Computed values

neutral complex [Hf(H3SiO4)(OH)3(H2O)2] in water, octahedral, singlet, ligand bound by 1 O, protonated at O ×3; ligand, in any protonation state: silicate by B3LYP-D4/C-PCM with 12 explicit outer waters => mean bond length from Hf to the ligand's O 2.046 Å, mean bond length from Hf to hydroxide 2.046 Å, mean bond length from Hf to water 2.323 Å, number of hydrogen bonds donated to the outer waters 8, number of hydrogen bonds accepted from the outer waters 7